{"compound": "LiPdAu3C6N6", "space_group": "No. 149", "method": "DFT-r2SCAN", "remark": "doubtful: the average over energy may be far from the value at the Fermi level itself, and can even change the other way", "density of states within about 0.4 eV of the Fermi level [states/eV per atom]": 0.331}